DFT results

When interstitial Zn in diamond-cubic Ge (space group Fd-3m) (at the measured lattice, charge +1, spin 1/2, about Td symmetry, nucleus: Ge with 4 Ge at 2.45 to 2.51 Å and 1 Zn at 2.87 Å, 2.87 Å from the atom with the most spin, mean of 6 alike) is calculated with PBEsol on HSE06 geometries (remark: probably depends on the cell's size; the isotropic part lacks core polarization), the ⁷³Ge Fermi contact hyperfine interaction is -11.2 MHz and the b(⁷³Ge) (hyperfine tensor with A∥ = a + 2b) is -0.24 MHz.